First-principles data

Task: estimate the PBEsol result for the (110) surface of SmTl (Pm-3m) (11.0 Å film).
Answer: mean nearest-neighbour distance 3.325 Å, geometric slab thickness excluding atomic radii 8.450 Å and shortest interatomic contact 3.278 Å

Q: What does EAM (force field) give for Zr₂Ni₇(001) surface (C2/m) (6.0 Å slab)?
A: The E_surf is 2.03 J m⁻².

Task: estimate the PBEsol result for Ta₇Nb (I4/mmm).
Answer: incompressibility 204 GPa

Task: estimate the optPBE-vdW result for Mn₅Ge (Cmmm) (remark: doubtful).
Answer: electronic density of states near the Fermi level (within about 0.2 eV) 1.125 states/eV per atom, spin polarisation near the Fermi level 8.75 % and maximum atom-resolved spin moment 2.436 Bohr magnetons

Q: What does PBEsol+DMFT give for RhSb₃S₈ (R-3m)?
A: The max. long-lived d moment (PM state) is 0.054 Bohr magnetons, the max. d-shell μ_inst is 1.202 Bohr magnetons and the quasiparticle mass renormalisation is 1.008.

Q: What does rVV10 give for a substitutional vanadium impurity at the Ti site in TiSe₂O₆ (R3) (substitution level 1/4)?
A: The total spin moment m_s of the cell is 1 Bohr magnetons and the maximum atom-resolved spin moment is 0.808 Bohr magnetons.

Q: What does r2SCAN+rVV10 give for HfFe₄Ge₂(100) surface (P4₂/mnm) (6.9 Å slab)?
A: The electronic density of states near the Fermi level (within about 0.2 eV) is 0.459 states/eV per atom, the spin polarisation near the Fermi level is -38.43 % and the maximum atom-resolved spin moment is 2.974 Bohr magnetons.

Task: estimate the r2SCAN+rVV10 result for the neutral Fe vacancy (next to 2 Co, 6 Fe and 4 Ni) in Fe₄Co₃Ni₃ (Pm) (40-site supercell, all Δμ = 0 relative to the elemental phases) (remark: doubtful: it includes the strain energy of another functional's geometry).
Answer: formation energy E_f 1.72 eV

Task: estimate the r2SCAN result for the (010) surface of InAlSe2 (Cc) (13.0 Å film).
Answer: EA 3.69 eV

Task: estimate the PBEsol result for a neutral C interstitial in ScCu2Zn10 (P-1) (26-atom cell).
Answer: electronic density of states near the Fermi level (within about 0.4 eV) 0.302 states/eV per atom

Q: What does HSE06 give for a substitutional Ge impurity at the Te site (site 5 of 5) in In₇Te₁₀ (R32) (substitution level 1/20)?
A: The theoretical largest eigenvalue gap in the neighborhood of the Fermi level is 1.403 eV and the theoretical E_LUMO − E_HOMO is 1.403 eV.

Task: estimate the SevenNet-l3i5 (machine-learned potential) result for V₃GaN (Cmcm).
Answer: ΔE_f -0.70 eV atom⁻¹